DFT results

Compound  Functional  Remark  Computed energy gap of the insulator [eV]
interface between a-BScO3 and GaN  dielectric-dependent PBE0  a learned potential made the glass  7.49
amorphous Sr0.6P0.4O1.6 on 4H-SiC  dielectric-dependent PBE0  a learned potential made the glass  7.02
interface between a-Y0.5Zr0.5O1.27N0.32 and 4H-SiC  dielectric-dependent PBE0  a learned potential made the glass  4.50
interface between a-Mg0.6Be0.4O and GaN  dielectric-dependent PBE0  a learned potential made the glass  6.62
interface between a-Sc2Zr2O7 and GaN  dielectric-dependent PBE0  a learned potential made the glass  5.80
interface between a-ZrO1.45N0.36 and 4H-SiC  dielectric-dependent PBE0  a learned potential made the glass  4.14
interface between a-Mg0.8Nd0.2O1.1 and GaN  dielectric-dependent PBE0  a learned potential made the glass; 4f levels left out  5.48
interface between a-Si0.5Y0.5O1.5N0.17 and 4H-SiC  dielectric-dependent PBE0  a learned potential made the glass  6.51
interface between a-La0.8Al0.2O1.5 and 4H-SiC  dielectric-dependent PBE0  a learned potential made the glass  5.49
amorphous Al0.7Ta0.3O1.8 on 4H-SiC  dielectric-dependent PBE0  a learned potential made the glass  6.64
interface between a-Al0.6Ti0.4O1.7 and GaN  dielectric-dependent PBE0  a learned potential made the glass  5.85
interface between a-Ta0.7Mg0.3O2.05 and 4H-SiC  dielectric-dependent PBE0  a learned potential made the glass  5.97
amorphous Ga0.7Ta0.3O1.8 on GaN  dielectric-dependent PBE0  a learned potential made the glass  5.65
amorphous Nb0.9Zr0.1O2.45 on 4H-SiC  dielectric-dependent PBE0  a learned potential made the glass  5.38
interface between a-Al0.8Zr0.2O1.6 and 4H-SiC  dielectric-dependent PBE0  a learned potential made the glass  6.92
interface between a-Ti0.6Hf0.4O2 and 4H-SiC  dielectric-dependent PBE0  a learned potential made the glass  4.91
interface between a-AlNdO3 and GaN  dielectric-dependent PBE0  a learned potential made the glass; 4f levels left out  6.09
interface between a-Ti0.8Ga0.2O1.9 and GaN  dielectric-dependent PBE0  a learned potential made the glass  4.83
interface between a-Mg2Nb2O7 and GaN  dielectric-dependent PBE0  a learned potential made the glass  5.68
interface between a-B0.6Lu0.4O1.5 and GaN  dielectric-dependent PBE0  a learned potential made the glass  7.64
amorphous CaHfO3 on GaN  dielectric-dependent PBE0  a learned potential made the glass  5.95
interface between a-Hf0.6Y0.4O1.8 and GaN  dielectric-dependent PBE0  a learned potential made the glass  6.22
interface between a-La2Si2O7 and 4H-SiC  dielectric-dependent PBE0  a learned potential made the glass  6.75
interface between a-B2Si2O7 and GaN  dielectric-dependent PBE0  a learned potential made the glass  10.4